* MoN2Nb (Pmmn, No. 59), (111) surface plane: DFT (r2SCAN) surface energy 1.6 J/m²
* O2Si (I-42d, No. 122), (100) surface plane: r2SCAN+rVV10 surface energy 1.5 J/m²; vs experiment: O2Si (phase not stated): mean surface energy 0.307 J/m² (silica)
* Mg6AuIn3 (P21/m), (31-1) surface: DFT (r2SCAN) surface energy 0.6 J/m²
* BaTe3Zr (Pnma, No. 62), (101) surface plane: r2SCAN+rVV10 surface energy 0.5 J/m²